At the r2SCAN+rVV10 level, SnCe2Cs2Se6 (C2/m) shows a hole effective mass along [100] of 3.5 m_e and a hole eff. mass (b direction) of 4.0 m_e.
At the r2SCAN+rVV10 level, TlFrTe2 (I4/mcm) shows a mh* (ab plane) of 0.89 m_e and a m*h,∥c of 0.88 m_e.
At the r2SCAN+rVV10 level, GaInSb2 (I-42d) shows a mh* (ab plane) of 0.32 m_e and a m*h,∥c of 0.31 m_e. In experiments on Ga0.5In0.5Sb (alloy, F-43m), the hole mass is 0.23 m_e (polycrystal, 2.8e+18 carriers per cm³, 300 K, p-type, infrared reflectivity) and the hole mass is 0.37 m_e (polycrystal, 1.3e+20 carriers per cm³, 300 K, p-type, infrared reflectivity).
According to r2SCAN meta-GGA, SnHfSi2O7 (C2) has an effective hole mass along a direction tilted 25° from the normal to the a–b plane of 1.2 m_e, a hole eff. mass (b direction) of 2.8 m_e and a hole mass 5° off [10−1] of 19 m_e.